When Sn3Hf5Se [P6_3/mcm, no. 193] is calculated with r²SCAN, the absorption of a small sphere in water (400 to 700 nm) is 13 μm²/μm³ and the absorption of a small sphere in water (700 to 1350 nm) is 5.4 μm²/μm³.
We ran r²SCAN on IrCoY [Imma, no. 74] and found that its mean Bader basin volume (Y) is 14.1 Å³, its mean Bader basin volume (Co) is 13.9 Å³ and its mean Bader basin volume (Ir) is 22.4 Å³.
We ran r²SCAN on MgReF6 [R-3] and found that its field gradient Vzz (Mg) is -0.159 ×10²¹ V/m², its field gradient's asymmetry (Mg) is 0.00, its quadrupole coupling size (Mg) is 0.766 MHz, its highest NQR line (Mg) is 0.230 MHz, its field gradient Vzz (Re) is -1.45 ×10²¹ V/m² and its field gradient's asymmetry (Re) is 0.00.
We ran r²SCAN on SnRhLa [Pnma, no. 62] and found that its states at the Fermi level per eV per atom of its element (La 5d) is 0.27, its states at the Fermi level per eV per atom of its element (La 4f) is 0.044, its states at the Fermi level per eV per atom of its element (Rh 4d) is 0.19, its states at the Fermi level per eV per atom of its element (Sn 5s) is 0.017 and its states at the Fermi level per eV per atom of its element (Sn 5p) is 0.25.
We ran r²SCAN on AlIn2Pt2PdZr3 [Amm2, no. 38] and found that its states at the Fermi level per eV per atom of its element (Zr 4d) is 0.44, its states at the Fermi level per eV per atom of its element (Pd 4d) is 0.068, its states at the Fermi level per eV per atom of its element (Pt 5d) is 0.14, its states at the Fermi level per eV per atom of its element (In 5s) is 0.016, its states at the Fermi level per eV per atom of its element (In 5p) is 0.11 and its states at the Fermi level per eV per atom of its element (Al 3p) is 0.10.
We ran r²SCAN+U+rVV10 on jokokuite (MnSO4·5H2O) and found that its elastic constant (C11) is 66.1 GPa, its elastic constant (C12) is 37.2 GPa, its elastic constant (C13) is 25.9 GPa, its elastic constant (C22) is 66.9 GPa, its elastic constant (C23) is 24.1 GPa and its elastic constant (C33) is 47.6 GPa.
When FeRh3 [I4/mmm] is calculated with r²SCAN, the formation energy is -0.1 eV/atom.
We ran HSE06 on TlYMnSe3 [Cmcm] and found that its calculated least direct gap is 2.58 eV and its calculated band gap with spin-orbit coupling is 2.37 eV.
We ran r²SCAN on MnThSe3 [Cmcm] and found that its magnetic moment is 0.0 μB/atom.
When CaGeSi [R-3m] is calculated with r²SCAN, the formation energy is -0.5 eV/atom.
When Ru5PdGa6 [Immm] is calculated with r²SCAN, the elastic constant (C44) is 108 GPa, the elastic constant (C55) is 98.6 GPa and the elastic constant (C66) is 103 GPa.
We ran r²SCAN with spin–orbit coupling on Co8VY3 [R3m, no. 160] and found that its orbital moments (spins along c, V) is -0.039 μB and its orbital moments (spins along a, V) is -0.020 μB.